Within RPBE, the Ir3La5Y(201) surface in Cm, no. 8 is found to have a CO adsorption energy (RPBE) of -1.45 eV.

Within RPBE, the AgO2Pt(101) surface in Pmmm, no. 47 (remark: relaxed again to a volume 9% larger than its try's) is found to have a CO adsorption energy (RPBE) of -0.47 eV.

Within RPBE, the CInTa2(0001) surface in P63/mmc, no. 194 (slab: large) is found to have a CO adsorption energy (RPBE) of -2.06 eV.

In6Rh3Te in Fmm2, no. 42 was studied in RPBE, where its CO adsorption energy (RPBE) equals -1.37 eV.

Within RPBE, the (001) surface of La2AgPd5S8 in Pmmm (remark: relaxed again to a volume 8% larger than its try's) is found to have a CO adsorption energy (RPBE) of -0.25 eV.

the orthorhombic Ag3Sn(001) surface was studied in RPBE, where its CO adsorption energy (RPBE) equals -0.02 eV, its COOH adsorption energy (RPBE) equals 0.12 eV and its RPBE adsorption energy difference (CO minus COOH) equals -0.14 eV.

Within RPBE, α-diplatinum silicide (remark: −0.52 eV on another face) is found to have a CO adsorption energy (RPBE) of -1.11 eV.

the C2Nb2SnTa(0001) surface in P63/mmc, no. 194 (slab: large) was studied in RPBE, where its CO adsorption energy (RPBE) equals -2.11 eV.

The (110) surface of Zn2FeRu(P2O7)2 in P-1 was studied in RPBE (remark: relaxed again to a c axis 7% longer than its try's), where its CO adsorption energy (RPBE) equals -2.24 eV.

Within RPBE, TaNb4C5 in Immm is found to have a CO adsorption energy (RPBE) of -0.73 eV.

the Nb4S8Tb(0001) surface in P63/mmc, no. 194 was studied in RPBE, where its CO adsorption energy (RPBE) equals -0.57 eV.

Within RPBE, the Ir2PtTi2Zn(310) surface in C2/m, no. 12 is found to have a CO adsorption energy (RPBE) of -1.53 eV.

Within RPBE, the (0001) surface of Ni2Al2Si in P-3m1 is found to have a CO adsorption energy (RPBE) of -0.76 eV.

BiLaS in P4/nmm, no. 129 was studied in RPBE, where its CO adsorption energy (RPBE) equals -0.30 eV.

the N2TaYZr(001) surface in P4/nmm, no. 129 (slab: large) was studied in RPBE, where its CO adsorption energy (RPBE) equals -0.72 eV.

Within RPBE, the (001) surface of CsTi2As2O in I4/mcm (slab: large) is found to have a CO adsorption energy (RPBE) of -0.12 eV.